GGA-PBEsol predicts that trigonal Ba2Li6In (space group P-3m1) has an average DOS within approximately ±0.2 eV of the Fermi level of 0.568 states/eV per atom, an elastic modulus C11 of 26.61 GPa, an elastic modulus C12 of 10.65 GPa, an elastic modulus C13 of 10.92 GPa, an elastic modulus C33 of 23.93 GPa and an elastic modulus C44 of -1.89 GPa.

As measured, unstrained AlP (cubic, F-43m) has a density of 2.4 g/cm³ (300 K). r2SCAN meta-GGA predicts that NiAs-type aluminum monophosphide (biaxial ε∥ = -2.25%, (11-20) plane) has a unit-cell edge length a of 3.549 angstrom, a cell parameter along the c axis of 5.588 angstrom, a crystallographic density Dx of 3.098 g/cm^3, a mean distance to the closest neighbouring atom of 2.471 angstrom, a shortest P–neighbor distance in the first coordination shell of 2.471 angstrom and a distance from phosphorus to the furthest atom in its first coordination sphere of 2.510 angstrom.

HSE06+D3 gives triclinic C6H10Cl4N4Sn (space group P-1) (under 2 GPa pressure) a unit-cell edge length a of 6.925 angstrom, a unit-cell edge length b of 6.989 angstrom, a cell parameter along the c axis of 7.237 angstrom, a crystallographic density Dx of 2.171 g/cm^3, a mean distance to the closest neighbouring atom of 1.280 angstrom and a shortest H–neighbor distance in the first coordination shell of 1.037 angstrom.

HSE06 hybrid DFT gives tetragonal FeSbO4 (ferric antimonate) (space group I41md) (AFM, alternating (001) planes) a computed smallest direct gap of 2.965 eV and a largest on-site spin moment of 4.223 Bohr magnetons.

TASK gives trigonal HfTa2S2Se4 (space group P3m1) (biaxial ε∥ = +3%, (0001) plane) a computed energy band gap of 0.00 eV.

MS-PBEl predicts that CaLaPd2As2 (space group P-3m1) has an average DOS within approximately ±0.2 eV of the Fermi level of 0.240 states/eV per atom.

SevenNet-0 (machine-learned potential) gives TiMoFe (space group Imma) a lowest optical phonon frequency at Γ (imaginary shown as negative) of -38.87 cm^-1.

vdW-DF2 predicts that tetragonal Ni2AgCuIn8 (space group P422) has a volume per atom of 23.9 Å³/atom.